Calculated properties

With GGA-PBEsol, we obtain for the C interstitial at the (011) twin boundary of MnP-type NiSi (solute coverage of 1.51 nm⁻²) (remark: not checked against measurements) a segregation energy from the same sort of site in bulk NiSi (negative if bound) at the most stable site of -0.66 eV.